First-principles data

According to LDA, the (11-20) ordered ZnS0.5Te0.5 surface [R3m, no. 160] (6.1-Å-thick slab) (remark: doubtful: it includes the strain energy of another functional's geometry) has a specific surface energy of 0.5 J m-2. At the r2SCAN level, MoSTe [Cm, no. 8] shows a calculated lowest direct bandgap of 1.111 eV.